DFT results

PBE-1/2 predicts that RbLaSe$_2$ (rubidium lanthanum selenide) (R-3m) has a direct–fundamental gap difference E$_{dir}$ − E$_g$ from PBE-based DFT-1/2 of 0.21 eV.